Calculated properties

the junction in Si obtained by diffusing As from a 30 nm surface layer at 1×10²¹ cm⁻³ into a substrate with 1×10¹⁸ cm⁻³ B for 0.0086 s at 1250 °C with 3 times as many interstitials was studied in PBEsol, where its dopant drive-in equals 4.14 nm, its R_sheet equals 176 Ω/sq, its junction abruptness equals 0.562 nm/decade and its electrically active impurity concentration at the surface equals 26.6 10¹⁹ cm⁻³.
20 nm Si layer doped with 6×10²⁰ cm⁻³ P on a substrate doped with 5×10¹⁷ cm⁻³ In after annealing at 1250 °C for 0.0029 s was studied in PBEsol, where its dopant drive-in equals 7.92 nm, its R_sheet equals 213 Ω/sq, its junction abruptness equals 0.845 nm/decade and its electrically active impurity concentration at the surface equals 40.5 10¹⁹ cm⁻³.